Ca4MnHgO6 (space group #12) / DFT-LDA (remark: doubtful: the cell and its end members may not have kept one structure) / ΔH_mix relative to Ca2HgO3 (Immm) and Ca2MnO3 (Immm) -15.10 meV atom⁻¹